First-principles data

Formula & Space group & Theory & Result \\
\hline
VMo2S3Se3 & P3m1 & rVV10 & elastic tensor component C33 49.41 GPa; elastic tensor component C44 14.55 GPa; Poisson's ratio (Voigt–Reuss–Hill average) 0.239 \\
Y2ScSi6 & P6/mmm & HSE06 & formation energy from the elements -0.47 eV atom⁻¹ \\